DFT results

With r2SCAN+U, we obtain for monoclinic Ni$_{9}$O$_{14}$ [C2/m, monoclinic] a compression modulus of 90 GPa. With r2SCAN+rVV10, we obtain for cubic GaAl$_{3}$Sb$_{4}$(100) surface [P-43m, cubic] a surface energy per unit area of 1.0 J/m^2. With DFT (r2SCAN), we obtain for monoclinic ZrW$_{2}$N$_{4}$ [Cc, monoclinic] (temperature: 300) a largest principal value of the r2SCAN BTE lattice thermal conductivity tensor at 300 K of 34.63 W/(m·K), an isotropic average of the lattice thermal conductivity tensor at 300 K without isotopic disorder (phonon Boltzmann equation, r2SCAN meta-GGA) of 27.68 W/(m·K), a 4-phonon to total scattering rate ratio for heat-carrying modes (phonon BTE, r2SCAN, 300 K) of 3.6 %, a phonon MFP at 50% of cumulative κ$_{L}$ at 300 K from the Boltzmann transport equation with r2SCAN of 82.7 nm, a lattice thermal conductivity along the a axis at 300 K from the Boltzmann transport equation with r2SCAN of 16.87 W/(m·K) and a r2SCAN lattice thermal conductivity κ$_{L}$ in the b direction at 300 K from the phonon Boltzmann equation of 27.89 W/(m·K). With DFT (r2SCAN), we obtain for tetragonal YAg$_{2}$Zn$_{2}$V$_{3}$O$_{12}$ [I4$_{1}$/acd, tetragonal] a compression modulus of 119 GPa. Calculations on triclinic CuAl$_{3}$SiAs$_{4}$Se(-122) surface [P1, triclinic] with DFT (r2SCAN) (remark: may be polar) yield a surface energy per unit area of 0.8 J/m^2. Calculations on monoclinic Sc$_{3}$TiN$_{3}$ [Cm, monoclinic] with DFT (PBEsol) yield a volume of 12 Å³ per atom. Calculations on rhombohedral Ge$_{2}$SeS [R3m, rhombohedral] with r2SCAN, over all directions yield an effective mass of electrons of 0.26 m_0. Calculations on monoclinic KNa$_{3}$InGa$_{3}$BiSb$_{15}$(10-1) surface [Pm, monoclinic] with r2SCAN+rVV10 (remark: may be polar) yield a surface energy per unit area of 0.6 J/m^2. With DFT (PBEsol), we obtain for rhombohedral Sr$_{2}$Y$_{3}$N$_{4}$ [R-3m, rhombohedral] a crystal density of 5.06 g/cm3, an energy relative to competing phases of 46 meV per atom and a DOS at the Fermi level of 0.15 per eV per atom. Calculations on trigonal In$_{2}$Pb [P-3m1, trigonal] with DFT (PBEsol) yield a modulus of elasticity in shear of 5 GPa and a modulus of elasticity of 15 GPa. With DFT (r2SCAN), we obtain for RbTaVO5F [Cc] (no spin) a calculated E$_{g}$^dir of 3.15 eV. As measured, InS (Pnnm) has a formation enthalpy of -33 kcal/mol (298 K). With r2SCAN+rVV10, we obtain for rhombohedral indium monosulfide [R3m, rhombohedral] an enthalpy of formation of -0.7 eV atom⁻¹. With r2SCANh, we obtain for triclinic Li$_{5}$Nb$_{5}$WO$_{18}$ [P1, triclinic] (remark: without LO-TO splitting) a highest-frequency Γ mode without LO–TO splitting of 876 cm⁻¹. Calculations on cubic germanium nitride [I-43d, cubic] with r2SCAN+rVV10 yield a net spin moment of 0.0 μ_B/atom. Calculations on hexagonal Sc$_{3}$SiN$_{2}$ [P6$_{3}$/mmc, hexagonal] with DFT (r2SCAN) yield a bandwidth of hyperbolic dispersion of 0.00 eV, a C*$_{ab}$ of 4, a L* colour parameter of 74, a red–green coordinate a* of 0.00, a yellowness (b*) of 4 and a minimum principal-axis plasma energy ħω_p,min of 1.61 eV. Calculations on monoclinic Cu$_{2}$ZnSiTeSe$_{3}$ [Cm, monoclinic] with DFT (r2SCAN) yield a lattice thermal conductivity along the a axis at 300 K from the Boltzmann transport equation with r2SCAN of 5.48 W/(m·K), a r2SCAN lattice thermal conductivity κ$_{L}$ in the b direction at 300 K from the phonon Boltzmann equation of 5.13 W/(m·K), a phonon thermal conductivity along the c axis at 300 K from r2SCAN Boltzmann transport calculations of 5.16 W/(m·K), a phonon MFP at 50% of cumulative κ$_{L}$ at 300 K from the Boltzmann transport equation with r2SCAN of 133.5 nm, an isotropic average of the lattice thermal conductivity tensor at 300 K without isotopic disorder (phonon Boltzmann equation, r2SCAN meta-GGA) of 5.31 W/(m·K) and a 4-phonon to total scattering rate ratio for heat-carrying modes (phonon BTE, r2SCAN, 300 K) of 12.1 %. With DFT (PBEsol), we obtain for the (10-12) surface of TiTaN2 [P63/mmc] a surface energy per unit area of 2.1 J/m^2. Calculations on trigonal MgZnAsI [P-3m1, trigonal] with DFT (r2SCAN) yield an enthalpy of formation of -0.7 eV atom⁻¹. With a photodiode's simulation (drift-diffusion, with G0W0's gap and AMSET on r2SCAN's bands), we obtain for rhombohedral Rb$_{2}$Sn$_{2}$O$_{3}$ [R-3m, rhombohedral] (wavelength: 580, thickness: 600, diameter: 10, bias: 0.5, gap: G0W0, bands: semilocal) a quantum efficiency under 580 nm illumination of 0.00 % and a bandwidth-efficiency product of 0.00 GHz. With DFT (r2SCAN), we obtain for tetragonal Ti$_{4}$TaN$_{4}$ [I4/m, tetragonal] a net spin moment of 0.0 μ_B/atom. With DFT (r2SCAN), we obtain for monoclinic YCF [C2/m, monoclinic] a volume of 14 Å³ per atom. Experimentally, FeSi2 (Cmce) has a bulk modulus of 243.5 GPa. With DFT (r2SCAN), we obtain for FeSi2 [Cmce] a compression modulus of 197 GPa. With r2SCAN+rVV10, we obtain for triclinic (PH$_{4}$)Cl·3HF [P1, triclinic] a volume of 11 Å³ per atom. With r2SCAN's bands fitted to HSE06's (with spin-orbit coupling), we obtain for Au2SbAsTe2 [Cc] (temperature: 600, bands: hse06, carriers: electrons, doping: 19) a HSE06+SOC band gap of the bands used of 0.47 eV. With DFT (PBEsol), we obtain for orthorhombic YNi$_{2}$CuZn$_{2}$ [Cmmm, orthorhombic] a modulus of elasticity in shear of 59 GPa and a modulus of elasticity of 154 GPa. With DFT (r2SCAN), we obtain for DyRe2 [P63/mmc] a modulus of elasticity in shear of 51 GPa and a modulus of elasticity of 143 GPa. Calculations on tetragonal nickel dioxide [P4$_{2}$/mnm, tetragonal] (treated as non-magnetic) with DFT (r2SCAN) yield a volume of 9 Å³ per atom. With Boltzmann equation in the hybrid HSE06, we obtain for BaNiO3 [Pnma] (temperature: 300) an average lattice thermal conductivity at 300 K from the Boltzmann transport equation (HSE06) of 14.70 W/(m·K), a κ$_{L}$ along the lowest-κ$_{L}$ direction (HSE06, 300 K) of 2.72 W/(m·K), a κ$_{L}$,max/κ$_{L}$,min (HSE06, 300 K) of 14.1, a mean phonon Γ/ω (HSE06, 300 K) of 1.3 % and an off-diagonal share of the lattice thermal conductivity at 300 K in an HSE06 BTE calculation of 4.40 %. Calculations on rhombohedral Ti$_{4}$CN$_{3}$ [R-3m, rhombohedral] with DFT (r2SCAN) yield a charge-current spin polarization P$_{j}$ (majority spin positive) of 0.00 %, a minimum plasma frequency over all directions of 5.52 eV, a maximum plasma frequency over all directions of 6.44 eV, a resistivity–mean free path product of 8.5 10⁻¹⁶ Ω m², a minimum ρλ over the transport axes of 7.9 10⁻¹⁶ Ω m² and a resistivity–mean free path product along the least favorable axis of 10.2 10⁻¹⁶ Ω m². Calculations on monoclinic GeSeS [P2$_{1}$/c, monoclinic] (gap: HSE06, wavelength: 193, period: 100, width: 30, height: 150) with r2SCAN with the gap of HSE06, with independent particles yield an optical constant n of the film at a wavelength of 193 nm of 2.39 and an imaginary part of the film's refractive index at 193 nm of 1.52. Calculations on tetragonal CdNiPtO$_{4}$ [P4$_{1}$22, tetragonal] with r2SCAN+U yield an enthalpy of formation of -1.1 eV atom⁻¹. Calculations on the (11-1) surface of Pr2Co2Al [C2/c] with DFT (r2SCAN) yield a surface energy per unit area of 1.0 J/m^2.